DFT results

Calculations on ferroelectric orthorhombic (Pca2_1) Hf₀.₅Zr₀.₅O₂(001) sandwiched between RuAl(110) electrodes under short-circuit conditions (8 cation planes thick, ordered alloy, CsCl-type RuAl strained to fit the film, abrupt single-domain model, polarization counted from cubic fluorite, with 1/2 O removed and 1/2 N added for each outermost cation at its top interface, at the top electrode) with PBEsol with a finer k-mesh on r2SCAN+rVV10 geometries (remark: the same calculation in r2SCAN+rVV10 missed its lab check; includes any change in the interface's bonding) yield a change in the electron barrier on polarization switching (pointing away from the electrode minus toward it) of -0.01 eV.

Calculations on the short-circuited RuO₂(100)/Pca2_1-Hf₀.₅Zr₀.₅O₂(001)/RuO₂(100) heterostructure with each electrode terminated by its O plane (8 cation planes thick, ordered alloy, rutile RuO2 strained to fit the film, abrupt single-domain model, polarization counted from cubic fluorite, with 1 O removed for each outermost cation at its top interface, at the bottom electrode) with spin-polarized r2SCAN+rVV10 on geometries relaxed without spin (remark: the same calculation in r2SCAN+rVV10 missed its lab check; an electrode reconstructed; sensitive to spin; includes any change in the interface's bonding) yield a change in the electron barrier on polarization switching (pointing away from the electrode minus toward it) of 1.89 eV.